According to r2SCAN on r2SCAN+rVV10 geometries, an O atom (bonded to Ru, and to Zn of the surface) of intact adsorbed RuO4 on clean a-InGaZnO4 slab (coverage 0.86 × 10¹⁴ cm⁻²) (remark: one small patch, and a learned potential made the glass; less sure, as electrons probably drifted into a level that the hole pulls down) has an O Bader charge (core-hole state, incl. hole charge) of -0.55 e and an increase in the adsorbate's Bader electron population with the core hole (an overestimate of the charge transfer) of 0.64. According to r2SCAN on r2SCAN+rVV10 geometries, a surface O atom (bonded to 2 Ti, and to Hf of the adsorbate; level with the adsorbate-free surface's top heavy atom; one of 2 alike) beside the adsorbed product of the step HfCl4 → HfCl3* + Cl* on bare TiO2 anatase (101) surface (coverage 0.86 × 10¹⁴ cm⁻²) (remark: the product may have lower forms) has a Bader charge on O in the ground state of -1.19 e, an O Bader charge (core-hole state, incl. hole charge) of -0.76 e and a CLS_max − CLS_min for O 1s over like atoms (initial state) of 0.28 eV. At the r2SCAN on r2SCAN+rVV10 geometries level, an O atom (bonded to C) of intact adsorbed Co(CO)3(NO) on bare RuAl (110) substrate (coverage 1.00 × 10¹⁴ cm⁻²) (remark: at best metastable, as a reacted form is lower; a charge-transfer final state, so the main line may lie higher) shows an O Bader charge (core-hole state, incl. hole charge) of -0.71 e and an increase in the adsorbate's Bader electron population with the core hole (an overestimate of the charge transfer) of 0.90. According to r²SCAN, O trapped at a vacancy of Ir in iridium monosilicide (Pnma) (O coordinated by 2 Si and 1 Ir) has a q_Bader(O) of -1.54 e and an oxygen atomic volume V from Bader partitioning of 11.7 Å3. According to r2SCAN on r2SCAN+rVV10 geometries, an O atom (in CO; bonded to C) of reacted COS (split into CO (on Ni) and S (on Al and Ni)) on bare NiAl(110) (coverage 1.08 per nm²) (remark: other products may be lower) has a Bader charge on O in the ground state of -1.14 e, an O Bader charge (core-hole state, incl. hole charge) of -0.72 e and an increase in the adsorbate's Bader electron population with the core hole (an overestimate of the charge transfer) of 0.99. According to r2SCAN on r2SCAN+rVV10 geometries, a surface O atom (bonded to H and 2 Ru; 0.5 Å above the adsorbate-free surface's top heavy atom) beside the adsorbed product of the step H2S → SH* + H* (H2S dissociates at a bond to H) on Ru(0001), with a quarter layer of O in hcp hollows (2×2) (coverage 0.99 per nm²) (remark: the product may have lower forms) has a Bader charge on O in the ground state of -1.11 e and an O Bader charge (core-hole state, incl. hole charge) of -0.81 e. At the r2SCAN on r2SCAN+rVV10 geometries level, a surface O atom (bonded to H and Ta; donating an H bond to O; 1.2 Å below the surface's top heavy atom; one of 3 alike) of amorphous Ta2O5 with 4.7 OH per nm² (remark: one small patch, and a learned potential made the glass; the surface is metastable, as it has a lower form) shows a Bader charge on O in the ground state of -1.25 e, an O Bader charge (core-hole state, incl. hole charge) of -0.93 e and a CLS_max − CLS_min for O 1s over like atoms (initial state) of 0.54 eV. At the r²SCAN level, an O interstitial defect in osmium (P63/mmc) (ground-state configuration, O adjacent to 4 Os) shows a q_Bader(O) of -0.97 e and an oxygen atomic volume V from Bader partitioning of 6.8 Å3. According to r2SCAN on r2SCAN+rVV10 geometries, a surface O atom (bonded to 2 H and Zr; donating an H bond to O; 0.9 Å above the adsorbate-free surface's top heavy atom) beside reacted MeSO3H (split into CH3O3S (on Zr) and H (on O)) on hydroxylated m-ZrO2(-111) slab with 4.5 bridge-bonded OH per nm² of surface (coverage 0.75 × 10¹⁴ cm⁻²) (remark: other products may be lower) has a Bader charge on O in the ground state of -1.33 e and an O Bader charge (core-hole state, incl. hole charge) of -1.02 e. According to r²SCAN, a complex of an O monovacancy and a Sn monovacancy in rutile tin dioxide (P42/mnm) (charge -2, atom: O with 2 Sn at 1.92 to 1.94 Å, 2.2 Å from the defect) has a ground-state Bader charge of O of -1.24 e and an O Bader charge variation ΔQ with respect to the perfect lattice of 0.05 e. At the r²SCAN level, a complex of an Al atom occupying a Zn lattice site and a Zn monovacancy in wurtzite zinc oxide (in the q = -1 charge state) shows a Bader effective charge of an individual O atom at a distance of 1.2 Å from the defect center of -1.43 e, a 2-atom average of the O net atomic charge (Bader) at 2.4 Å from the defect center of -1.44 e, a 2-atom average of the Zn net atomic charge (Bader) at 2.7 Å from the defect center of 1.27 e, a Bader effective charge of an individual O atom at a distance of 2.7 Å from the defect center of -1.24 e, a Bader effective charge of an individual Zn atom at a distance of 2.8 Å from the defect center of 1.27 e and a Bader effective charge of an individual O atom at a distance of 2.8 Å from the defect center of -1.25 e. At the r2SCAN on r2SCAN+rVV10 geometries level, an O atom (bonded to 2 C) of gaseous diethyl ether (Et2O) (isolated molecule) shows a Bader charge on O in the ground state of -1.14 e and an O Bader charge (core-hole state, incl. hole charge) of -0.65 e.